Computed values

- CdHgSe2 in P1, neutral O interstitial, 24-atom cell, from the pure elements: r²SCAN+D4 (remark: doubtful: it includes the strain energy of another functional's geometry) E_f 0.22 eV
- willemite-II Si3N4 in I-43d, Se substituting for N, 1 in 16: DFT (PBE) a 6.638 Å, average nearest-neighbor distance at the 3-coordinate dopant site 2.257 Å, lattice volume change on a per-atom basis 6.097 %